Computed values

| Compound | Space group | System | Method | Remark | Result |
|---|---|---|---|---|---|
| Au | - | (110) film, about 9 Å thick | GGA-PBE | - | near-Fermi-level density of states (DOS, window half-width ≈ 0.2 eV) 0.319 states/eV per atom |
| MgZn<sub>2</sub>O<sub>3</sub> | P3m1 | hydrogen-for-oxygen substitution (H<sub>O</sub>) (next to 3 Mg and 1 Zn), 1 out of 12 | r2SCAN meta-GGA | - | substitution energy E<sub>sub</sub> 6.1 eV |
| Ba<sub>3</sub>ZrSn<sub>2</sub>O<sub>9</sub> | P-3m1 | - | GGA-PBEsol | doubtful | hole eff. mass (directional harmonic avg.) 1.075 m_0 |
| alpha-Ga2O3 | R-3c | neutral Ga vacancy, 40-atom cell, Ga-rich | PET-OMat-S (machine-learned potential) | - | defect formation energy 8.6 eV |
| Sn2GeSi | R3m | (11-20) surface, 8.5 Å film, hydrogen-capped | GGA-PBEsol | - | conduction band minimum below the vacuum level 3.8 eV |
| Pd2GeSi | Pmn21 | - | GGA-PBE | - | near-Fermi-level density of states (DOS, window half-width ≈ 0.4 eV) 0.283 states/eV per atom |
| ZrGaH<sub>3</sub> | C2/c | nitrogen-for-hydrogen substitution (N<sub>H</sub>) (next to 2 Ga, 2 H and 1 Zr), 1 out of 18 | GGA-PBEsol | - | near-Fermi-level density of states (DOS, window half-width ≈ 0.4 eV) 0.234 states/eV per atom |
| Sn<sub>2</sub>Si<sub>3</sub>C<sub>2</sub>Ge<sub>3</sub> | Cm | neutral germanium-on-tin antisite (Ge<sub>Sn</sub>) (4-fold site), 30-atom supercell, referenced to the pure elements | DFT-LDA | - | defect formation energy -0.7 eV |
| 2H-tungsten ditelluride | - | isolated sheet, 2-layer | rev-vdW-DF2 | - | average nearest-neighbor distance 2.735 angstrom; z<sub>max</sub> − z<sub>min</sub> of the atomic positions 10.74 angstrom; mean interlayer distance 7.099 angstrom |
| MnAu<sub>2</sub> | I4/mmm | - | GGA-PBE | - | calculated band gap 0.0 eV |
| Ga<sub>4</sub>Te<sub>2</sub>SeS | Cm | isolated sheet, number of layers: 1 | PBE+D3(BJ) | - | cleavage energy 0.3 J m-2 |
| arsenic triselenide | - | isolated sheet | HSE06 hybrid DFT | - | calculated band gap 2.6 eV |
| InGa<sub>3</sub>Al<sub>4</sub>O<sub>12</sub> | R3 | - | MACE-MPA-0 (machine-learned potential) | - | formation enthalpy -2.5 eV/atom |
| (100)-oriented TiAg surface | P4/nmm | 8.5 Å thick | optB86b-vdW | - | near-Fermi-level density of states (DOS, window half-width ≈ 0.2 eV) 0.835 states/eV per atom |
| GeSi<sub>5</sub>C<sub>6</sub> | P3m1 | neutral vacant carbon site (Va<sub>C</sub>) (site 4 of 6), 48-atom simulation cell | HSE06@PBE | - | calculated widest DOS gap near the Fermi level E<sub>F</sub> 0.617 eV; calculated gap between the highest occupied and lowest unoccupied levels 0.272 eV |
| AlGaCO | Pm | - | r²SCAN+D3(BJ) | doubtful: it includes the strain energy of another functional's geometry | formation enthalpy -1.0 eV/atom |